DFT results

Compound & Space group & Functional & Softest optical mode frequency at q = 0 (negative if unstable) [cm^-1] \\
\hline
chalcopyrite AgGaSe$_{2}$ & I-42d, #122 & r2SCAN meta-GGA & 24.81 \\
Bi$_{4}$O$_{2}$S$_{2}$TeSe & Cm, #8 & HSE06+D3(BJ) & 38.77 \\